ceria (CeO2) was studied in r²SCAN, where its energy relative to anatase equals -197.4 meV per atom.